formula & symmetry & system & functional & remark & work function Φ [eV] \\
\hline
(1 1 0)-oriented Heusler TiPd$_2$Al surface & Fm$\bar{3}$m & 10.9 Å film & r²SCAN & - & 4.3 \\
NbV$_2$C$_2$ (niobium vanadium carbide) & R$\bar{3}$m & (11$\bar{2}$0) facet, 9.0 Å film & HSE06 & - & 3.6 \\
Rh$_2$Cu$_2$Zn$_3$ intermetallic & R$\bar{3}$m & (0001) facet, 12.0 Å film & r²SCAN+SOC & - & 4.6 \\
Ca3LaGe2 & Pmc21 & (110) surface, 8.5 Å film & r²SCAN & - & 3.1 \\
Mg$_2$Ga intermetallic & P6$_3$/mmc & (0001) facet, 21.6 Å film & vdW-DF2 & - & 3.8 \\
Ti2Ni2Al & P4/mbm & (101) surface, 9.6 Å film & vdW-DF-cx & - & 3.3 \\
BaIn2Ir4Sn4 & I-42m & (100) surface, 10.6 Å film & r²SCAN+D3(BJ) & - & 4.2 \\
Fe$_2$Al intermetallic & I4$_1$/amd & (0 0 1) facet, 11.2 Å film & HSE06 & doubtful & 4.6 \\
ZrTiN & Pmmn & (100) surface, 9.5 Å film & rMS-RPBEl & - & 2.7 \\
silver nickelate (AgNiO$_2$) & - & (001) film, about 7 Å thick (on the ordered crystal's own axes) & PBEsol & - & 5.0 \\
ScNbGe (scandium niobium germanide) & P4/nmm & (0 0 1) facet, 14.8 Å film & AM05 & - & 2.1 \\
(10$\bar{1}$0)-oriented Pd$_6$Ge$_2$As surface & P$\bar{6}$2m & 17.8 Å film & r²SCAN & - & 4.7 \\
In$_6$Al$_7$ intermetallic & R$\bar{3}$m & (10$\bar{1}$1) facet, 9.5 Å film & PBEsol & - & 4.0 \\
MgPtPd4 & Cmmm & (010) surface, 5.8 Å film & HISS & - & 5.0 \\
Y$_2$Pt intermetallic & Pnma & (0 0 1) facet, 17.4 Å film & r²SCAN & - & 2.8 \\
U2SbAsSe2 & P21/m & (010) surface, 4.0 Å film & PBEsol & - & 4.4 \\
YScIr intermetallic & P$\bar{6}$2m & (10$\bar{1}$0) facet, 12.2 Å film & r²SCAN & - & 2.9 \\
(11$\bar{2}$0)-oriented PtSeTe surface & P3m1 & 9.9 Å film & PBEsol & - & 4.8 \\
FeCoPt4Ni4 & P4mm & (110) surface, 5.6 Å film & r²SCAN & - & 5.1 \\
MgPdGa intermetallic & I4mm & (1 0 0) facet, 6.5 Å film & PBEsol & - & 3.8 \\
AuAg intermetallic & Pmma & (0 0 1) facet, 10.0 Å film & HSE06 & - & 4.8 \\
La3NTeSe & P21/m & (110) surface, 11.4 Å film & HSE03 & - & 2.6 \\
Sc2PdSi2 & P4/mbm & (100) surface, 12.6 Å film & HSE06 & - & 3.6 \\
CaAu$_4$Cd$_2$ intermetallic & I4/mmm & (1 0 0) facet, 3.5 Å film & PBEsol & - & 4.9 \\
(11$\bar{2}$0)-oriented NiSiP$_2$ surface & P3m1 & 8.6 Å film & HSE03 & - & 5.2 \\
LaCo$_2$Ga$_5$ intermetallic & Immm & (0 1 0) facet, 10.2 Å film & HSE03 & - & 3.9 \\
LaIr$_2$Ga$_2$ intermetallic & P4/nmm & (1 0 0) facet, 4.3 Å film & PBEsol & - & 3.7 \\
CuClI & C2/m & sheet, 2 layers & LDA & - & 5.9 \\
CaCu2Zn2 & I4/mmm & (100) surface, 4.1 Å film & HSEsol & - & 3.6 \\
Y5Te & - & (110) film, about 13 Å thick, with Sc for the outermost Y & HSE06 & - & 2.9 \\
MnCo$_4$Ga$_5$ intermetallic & P4/mmm & (1 1 0) facet, 7.9 Å film & HSE06 & doubtful & 4.3 \\
Ca$_2$AuGe$_2$ (calcium gold germanide) & C2/m & (0 1 0) facet, 4.4 Å film & r²SCAN & - & 3.0 \\